We ran PBEsol ΔSCF on r²SCAN+rVV10 geometries on a surface Co atom (bonded to 9 Co, and to N of the adsorbate; 0.2 Å above the adsorbate-free surface's top heavy atom) beside intact adsorbed NF3 on bare Co(0001) (coverage 1.19 per nm²) (remark: its lab check passed, but had no case like this; its calibration, in a metal, may not carry over; at best metastable, as a reacted form is lower; about the mean of a spin-split line) and found that its Co 2p3/2 BE (vs. E<sub>F</sub>, one-point calibration to experiment) is 778.25 eV.